Computed values

Crystal & Symmetry & Functional & Mean electron effective mass [m_e] \\
\hline
NaRuBr6 & P42/m & r²SCAN+rVV10 & 4.60 \\
IrTiLiSi & F$\bar{4}$3m & r2SCAN & 0.73 \\
Zr$_3$YF$_{15}$ & P$\bar{1}$ & r2SCAN & 24.00 \\
Sr2MnHfO6 & P4/mmm & r²SCAN+U & 0.42 \\
ZrY$_2$S$_5$ & Pnma & r2SCAN & 0.85 \\
CrInS$_2$ & Cm & r2SCAN & 1.30 \\
Li$_5$PO$_4$F$_2$ & Amm2 & r2SCAN & 0.71 \\
MgRb$_2$Te$_2$ & Ibam & r²SCAN+rVV10 & 0.26 \\
Cr2TeO6 & P42/mnm & r²SCAN+U & 1.20 \\
PtNiY$_2$O$_6$ & P2$_1$/c & r²SCAN+U & 2.90 \\
LiNaGe$_2$Cl$_6$ & R3 & r²SCAN+rVV10 & 1.30 \\
ScY$_2$Rb$_3$Se$_6$ & C2/m & r²SCAN+rVV10 & 0.63 \\
TiGd$_2$O$_5$ & Pnma & r2SCAN & 2.60 \\
Re$_2$AgNaO$_8$ & C2/m & r²SCAN+rVV10 & 4.20 \\
CsSb2F7 & C2/c & r2SCAN & 3.40 \\
IrNiSr$_3$O$_6$ & R$\bar{3}$c & HSE06 & 12.00 \\
Nb$_2$Eu$_2$O$_7$ & C2/m & r2SCAN & 2.20 \\
CsPH$_2$Cl$_8$ & P$\bar{1}$ & r²SCAN+rVV10 & 2.80 \\
Pu2TiF8 & C2/m & r²SCAN+U & 15.00 \\
Pt$_3$SrO$_6$ & Cmmm & r2SCAN & 1.90 \\
cesium hafnium iodide & Fm$\bar{3}$m & r²SCAN+rVV10 & 1.20 \\
Sr$_4$TeS$_3$ & R$\bar{3}$m & r²SCAN+rVV10 & 0.41 \\
PuCa$_2$RbCl$_8$ & P2/m & r²SCAN+rVV10 & 30.00 \\
HfCe$_2$K$_2$S$_6$ & C2/m & r²SCAN+rVV10 & 1.30 \\